DFT results

Task: estimate the hybrid DFT (HSE06) result for the (001) face of barium chromate (BaCrO4) [Cmcm] (film thickness 4.0 Å).
Answer: EA 3.25 eV

Task: estimate the r2SCAN+SOC result for the (001) surface of Nb3WMo8 [Immm] (9.5 Å film) (remark: doubtful: it includes the strain energy of another functional's geometry).
Answer: specific surface energy 3.61 J m⁻²

Task: estimate the AM05 result for a neutral Ir vacancy in NaCaIrH6 [F-43m] (supercell of 72 atoms) (remark: doubtful: the moment doesn't fit the electron count, so bands are partly filled on this k-mesh).
Answer: net spin magnetic moment per cell 0.851 μ_B and maximum spin magnetic moment on a single atom 0.021 μ_B

Q: What does HSE03 give for a neutral Rh vacancy in a sheet of BiRhBr6 (supercell of 32 atoms)?
A: The calculated largest Eg near the Fermi energy is 2.012 eV, the net spin magnetic moment per cell is 3 μ_B and the maximum spin magnetic moment on a single atom is 0.139 μ_B.

Q: What does DFT (r2SCAN) give for a Co3Ni2Al5(101) slab [P4/mmm] (film thickness 11.1 Å)?
A: The mean nearest-neighbor separation is 2.429 angstrom, the geometric slab thickness excluding atomic radii is 10.42 angstrom and the shortest interatomic distance is 2.357 angstrom.

Q: What does DFT-LDA give for PbF3 [Fm-3m]?
A: The harmonic mean of the directional hole effective masses is 0.808 m_e.

Task: estimate the HSE12 result for Sn substituting for Si in B20 NiSi [P213] (1 in 16).
Answer: density of states within about 0.4 eV of the Fermi energy 0.227 states/eV per atom

Q: What does PBEsol+D3(BJ) give for a substitutional I impurity at the Te site in tetradymite-type Bi2Te2Se (sublattice concentration 1/14) (remark: doubtful: it includes the strain energy of another functional's geometry)?
A: The substitution energy E_sub is -0.21 eV.

Q: What does DFT (PBEsol) give for NaAlSe2 [I4/mcm]?
A: The formation enthalpy is -1.01 eV atom⁻¹.

Q: What does DFT (r2SCAN) give for RbKAg2Cl6 [P-1]?
A: The formation enthalpy is -1.22 eV atom⁻¹.

Q: What does PET-OMAD-S (machine-learned potential) give for the (001) surface of RbSb [P212121] (12.7 Å film)?
A: The specific surface energy is 0.15 J m⁻².

Q: What does PET-OMat-S (machine-learned potential) give for the (100) surface of Ag8P [I4/mmm] (8.6 Å film)?
A: The specific surface energy is 0.78 J m⁻².

Q: What does vdW-DF-cx give for a neutral Li interstitial in Y3CuSiSe7 [P63] (24-atom cell)?
A: The calculated largest Eg near the Fermi energy is 1.475 eV and the calculated electronic gap between occupied and empty levels is 0.000 eV.

Q: What does hybrid DFT (HSE06) give for Mg6AgAl [Fmmm]?
A: The calculated Eg is 0.00 eV.

Task: estimate the TASK result for a K2TlBr3(010) slab [Immm] (film thickness 6.5 Å).
Answer: IP 5.96 eV

Q: What does DFT (r2SCAN) give for the neutral Te self-interstitial in HgZn5Se3Te3 [P3m1] (supercell of 36 atoms)?
A: The calculated largest Eg near the Fermi energy is 1.054 eV and the calculated electronic gap between occupied and empty levels is 1.054 eV.